DFT results

[PBE+D3(BJ)] SnPt₂Se₆ (space group C2/m), 2D sheet, 1 layer: formation enthalpy = -0.25 eV/atom
[DFT-PBE] (001)-oriented FeB-type HfSi surface (space group Pnma), 10.5 Å film: density of states N(E) averaged over approximately EF ± 0.2 eV = 0.622 states/eV per atom
[DFT-r2SCAN] (100)-oriented Pd₂Au₃Ag surface (space group C2/m), 4.6 Å film: calculated energy band gap = 0.00 eV
[DFT-PBEsol] (11-20)-oriented HfZrCN surface (space group P3m1), 8.0 Å film: density of states N(E) averaged over approximately EF ± 0.2 eV = 0.504 states/eV per atom
[DFT-PBE] (0001)-oriented hcp Mg surface, 20.6 Å film (remark: doubtful: it includes the strain energy of another functional's geometry): E_surf = 0.56 J m⁻²; vs experimental value: Mg (P63/mmc): mean surface energy = 0.79 J/m²
[revPBE] (0001)-oriented In surface (space group P6₃/mmc), 13.8 Å film: density of states N(E) averaged over approximately EF ± 0.2 eV = 0.581 states/eV per atom
[RPBE+D3] Li₂AuP (space group P-3m1), neutral Au monovacancy, under +1.2% of biaxial strain in the (0001) plane (on the ordered crystal's own axes), 72-atom cell, from the pure elements (remark: doubtful: it includes the strain energy of another functional's geometry): energy of formation = 0.64 eV
[DFT-PBE] Y2ScAlN4 (space group R-3m), C substituting for N (next to 3 Al and 3 Y), 1 in 16: substitution energy E_sub = 3.35 eV